RuO(cymene) adsorbed on Ru(10-15) precovered with 8.9 O per nm², 1.69 nm² cell, cymene: p-cymene / rev-vdW-DF2 (remark: the layer rearranges into a higher form than its reference, and a lower one may exist; the layer has a lower arrangement that the search missed; the search may have missed a lower arrangement of the layer) / net Bader charge on the adsorbate: -0.04 e / work function change on adsorption: -1.05 eV / highest harmonic wavenumber of the adsorbate: 3114 cm-1
Mo(CO)6* on O-precovered Mo(321), 10.8 O nm⁻², 1.67 nm² of surface per periodic cell / rev-vdW-DF2 (remark: an adsorbed state may be short-lived) / net Bader charge on the adsorbate: -0.02 e / work function change on adsorption: -0.10 eV / highest harmonic wavenumber of the adsorbate: 2099 cm-1
Si3H8 adsorbate on the Si termination of Mo3Si(110) with an existing N(CH3)2 adlayer (3.7 N(CH3)2 nm⁻²), 1.35 nm² of surface per periodic cell / rev-vdW-DF2 (remark: the layer rearranges into a higher form than its reference, and a lower one may exist; an adsorbate has partly split; the search may have missed a lower arrangement of the layer) / net Bader charge on the adsorbate: -0.59 e / work function change on adsorption: 0.54 eV / highest harmonic wavenumber of the adsorbate: 2150 cm-1